orthopyroxene zinc metasilicate by r2SCAN shifted to the HSE06 gap → static refractive index n(0) 1.69, high-frequency relative permittivity 2.87, refractive index at a wavelength of 589 nm 1.71, zero-frequency electronic birefringence Δn(0) 0.025, optical birefringence at 589 nm 0.026, Abbe number 67 [observed: ZnSiO3 (amorphous): refractive index = 1.65 (at 589 nm)]
PuTlTe₂ (space group #166) by r2SCAN+rVV10 shifted to the HSE06 gap → static refractive index n(0) 2.83, high-frequency relative permittivity 8.03, refractive index at a wavelength of 589 nm 3.39, zero-frequency electronic birefringence Δn(0) 0.144, optical birefringence at 589 nm 0.485, direct absorption onset at α = 1 μm⁻¹ 2.06 eV
Cs2LaYSe4 (space group P-3m1) by r2SCAN+rVV10 shifted to the HSE06 gap → static refractive index n(0) 2.25, high-frequency relative permittivity 5.07, refractive index at a wavelength of 589 nm 2.39, zero-frequency electronic birefringence Δn(0) 0.070, optical birefringence at 589 nm 0.095, Abbe number 11
IrAgCs₂F₆ (space group #225) by r2SCAN shifted to the HSE06 gap → static refractive index n(0) 1.68, high-frequency relative permittivity 2.81, refractive index at a wavelength of 589 nm 1.70, Abbe number 45, direct absorption onset at α = 1 μm⁻¹ 5.38 eV, theoretical optical absorption onset relative to Eg 1.80 eV
Ba3LaAl2O8 (space group P2/c) by r2SCAN shifted to the HSE06 gap → static refractive index n(0) 1.91, high-frequency relative permittivity 3.65, refractive index at a wavelength of 589 nm 2.06, zero-frequency electronic birefringence Δn(0) 0.256, optical birefringence at 589 nm 0.548, direct absorption onset at α = 1 μm⁻¹ 2.55 eV
K₂PF₆Br (space group #12) by r2SCAN shifted to the HSE06 gap → static refractive index n(0) 1.46, high-frequency relative permittivity 2.13, refractive index at a wavelength of 589 nm 1.47, zero-frequency electronic birefringence Δn(0) 0.021, optical birefringence at 589 nm 0.024, Abbe number 55
SrIrF6 (space group R-3) by r2SCAN shifted to the HSE06 gap → static refractive index n(0) 1.57, high-frequency relative permittivity 2.47, refractive index at a wavelength of 589 nm 1.68, zero-frequency electronic birefringence Δn(0) 0.026, optical birefringence at 589 nm 0.127, direct absorption onset at α = 1 μm⁻¹ 2.20 eV
PuBiSr₂O₆ (space group #12) by r2SCAN shifted to the HSE06 gap → static refractive index n(0) 2.27, high-frequency relative permittivity 5.13, refractive index at a wavelength of 589 nm 2.42, zero-frequency electronic birefringence Δn(0) 0.038, optical birefringence at 589 nm 0.064, direct absorption onset at α = 1 μm⁻¹ 2.88 eV
NaAc2NbO6 (space group P21/c) by r2SCAN shifted to the HSE06 gap → static refractive index n(0) 2.03, high-frequency relative permittivity 4.12, refractive index at a wavelength of 589 nm 2.07, zero-frequency electronic birefringence Δn(0) 0.026, optical birefringence at 589 nm 0.029, Abbe number 35
Na3La2ScSe6 (space group C2/m) by r2SCAN+rVV10 shifted to the HSE06 gap → static refractive index n(0) 2.39, high-frequency relative permittivity 5.73, refractive index at a wavelength of 589 nm 2.58, zero-frequency electronic birefringence Δn(0) 0.144, optical birefringence at 589 nm 0.195, Abbe number 9.0
OsGaSr₂O₆ (space group #225) by r2SCAN shifted to the HSE06 gap → static refractive index n(0) 2.23, high-frequency relative permittivity 4.97, refractive index at a wavelength of 589 nm 2.39, direct absorption onset at α = 1 μm⁻¹ 2.82 eV, theoretical optical absorption onset relative to Eg 0.83 eV, direct absorption onset at α = 10 μm⁻¹ 2.91 eV
UGeI₆ (space group #12) by r2SCAN+rVV10 shifted to the HSE06 gap → static refractive index n(0) 2.34, high-frequency relative permittivity 5.46, refractive index at a wavelength of 589 nm 2.53, zero-frequency electronic birefringence Δn(0) 0.187, optical birefringence at 589 nm 0.317, direct absorption onset at α = 1 μm⁻¹ 2.24 eV